{"compound": "4H-silicon carbide", "system": "technetium atom occupying a silicon lattice site, 4H polytype, charge 0, spin 1/2, on the quasi-cubic site of Si, about C1 symmetry, nucleus: Si with 4 C at 1.87 to 1.89 Å, 3.1 Å from the atom with the most spin", "method": "r²SCAN on HSE06 geometries", "remark": "the isotropic part lacks core polarization", "isotropic hyperfine constant a(²⁹Si) [MHz]": -21.3, "anisotropic ²⁹Si hyperfine constant b (A∥ = a + 2b) [MHz]": -2.05}
{"compound": "PtSSe (S-Pt-Se from the bottom) on PtS₂ bilayer in AbC BcA stacking", "system": "atomic planes listed from the bottom, A/B/C for anions, layers strained to share one in-plane unit cell", "method": "optB86b-vdW", "remark": "not checked against measurements", "Ev vs. top-surface vacuum level [eV]": -5.306, "vacuum-aligned CBM (top-side vacuum reference) [eV]": -4.340}